Simulation summary

Task: estimate the r2SCAN+rVV10 result for Bi$_2$CeO$_4$Se (P4/mmm).
Answer: G-modulus 34 GPa and Young's modulus E 92 GPa